We ran PBEsol on Mg₃Hg₂ZnS₆ in P3m1 and found that its m_h* (harmonic average over directions) is 0.340 m₀, its arithmetic mean of the Voigt and Reuss shear moduli is 17.77 GPa, its VRH-averaged elastic modulus E is 48.56 GPa, its C11 is 84.45 GPa and its C12 is 50.09 GPa.

We ran MGGAC on KAg₂InCl₆ in R-3 (remark: doubtful) and found that its m_h* (harmonic average over directions) is 5.141 m₀.

We ran r2SCAN on FrCsPtH₂ in Cmcm (remark: doubtful) and found that its m_h* (harmonic average over directions) is 1.255 m₀.

When La2HfZrN2O4 in C2 is calculated with vdW-DF-cx, the m_h* (harmonic average over directions) is 1.184 m₀ and the formation energy referenced to the I212121 phases of LaHfNO₂ and LaZrNO₂ is 0.168 meV per atom.

When Sn₃Si₃N₈ in R-3m is calculated with PBEsol, the m_h* (harmonic average over directions) is 1.071 m₀, the arithmetic mean of the Voigt and Reuss shear moduli is 137.7 GPa, the VRH-averaged elastic modulus E is 343.3 GPa, the C11 is 436.4 GPa and the C12 is 129.8 GPa.

When Fr2Tl3InCl6 in Amm2 is calculated with PBEsol, the m_h* (harmonic average over directions) is 0.618 m₀.

When CuSc₄AlTe₈ in P-42m is calculated with r2SCAN+rVV10+SOC, the m_h* (harmonic average over directions) is 1.021 m₀.

We ran mBJ on ScPdAs in F-43m and found that its m_h* (harmonic average over directions) is 0.217 m₀.

We ran MS2 on Rb2TeF4Br2 in I4/mmm and found that its m_h* (harmonic average over directions) is 0.737 m₀.

When YInO₃ in R3c is calculated with HSEsol (remark: doubtful), the m_h* (harmonic average over directions) is 1.881 m₀.

When KNa₂P in Fm-3m is calculated with PBEsol, the m_h* (harmonic average over directions) is 0.306 m₀, the arithmetic mean of the Voigt and Reuss shear moduli is 15.15 GPa, the VRH-averaged elastic modulus E is 37.87 GPa, the C11 is 42.03 GPa and the C12 is 16.87 GPa.

When CsNaGe₂H₆ in Pm is calculated with PBEsol (remark: doubtful), the m_h* (harmonic average over directions) is 1.576 m₀.

We ran r2SCAN+rVV10 on Bi₂In₂STe₅ in R3m (remark: doubtful: the gap is so narrow that the bands may be inverted) and found that its m_h* (harmonic average over directions) is 0.461 m₀.

When Be2CdHgTe4 in I-4 is calculated with PBEsol, the m_h* (harmonic average over directions) is 0.296 m₀, the arithmetic mean of the Voigt and Reuss shear moduli is 24.20 GPa, the VRH-averaged elastic modulus E is 62.54 GPa, the C11 is 74.18 GPa and the C12 is 40.50 GPa.

When Sb₃ScSe₂S₂Te₂ in Cm is calculated with r2SCAN+D3(BJ)+SOC, the m_h* (harmonic average over directions) is 0.663 m₀.

When CsSrSb in P4/nmm is calculated with TASK, the m_h* (harmonic average over directions) is 1.392 m₀.